ordered SnSe₀.₂₅S₀.₇₅Te (space group Cm, No. 8); DFT (r2SCAN); theoretical band gap: 0.00 eV
SrMgGa₄ (space group P-6m2, No. 187), (11-20) surface, 4.4 Å film; DFT (PBEsol); surface energy: 0.81 J/m²
Zr2IrP (space group P21/m), (010) surface, 3.8 Å film; DFT-LDA (remark: doubtful: it includes the strain energy of another functional's geometry); surface energy: 2.30 J/m²
ordered CdSe₀.₈₇₅Te₀.₁₂₅ (space group Pm, No. 6), As incorporated on the Se sublattice (AsSe) (site 4 of 5), 1 in 14; r2SCAN+SOC; theoretical widest gap near the Fermi level: 0.650 eV; theoretical gap between filled and empty levels: 0.000 eV
YScCu (space group P31m, No. 157), neutral Cu monovacancy (VCu) (3-fold site), 27-atom cell, from the pure elements; hybrid DFT (HSE06) (remark: doubtful: it includes the strain energy of another functional's geometry); formation energy: 1.03 eV
NbW₂Mo (space group Immm, No. 71); DFT-LDA; density of states within about 0.4 eV of the Fermi level: 0.471 states/eV per atom
α-manganese(II) sulfate; MS2; net magnetic moment: 0.83 μB per atom
Rb₃KZnP₂ (space group R3m, No. 160), Se incorporated on the P sublattice (SeP) (5-fold site), 12.5% Se; DFT (r2SCAN); lattice constant a: 5.916 Å; lattice constant c: 26.62 Å; mean distance from the doped site to its nearest neighbour: 2.322 Å; change in volume per atom: 2.748 %